DFT results

A Fe atom occupying an In lattice site in ZnInGaO4 in R3m (modeled as ordered, net defect charge +1 e, N↑ − N↓ = 4) was studied in r²SCAN, where its distance between Fe and its 6th closest O neighbour equals 2.18 Å and its bond-stretching force constant k between Fe and its 6th closest O atom equals -0.4 eV/Å².